Calculated properties

Compound, Symmetry, Functional, E_form [eV per atom]
Ti3Nb2Mn5, P4/mmm, r2SCAN, -0.07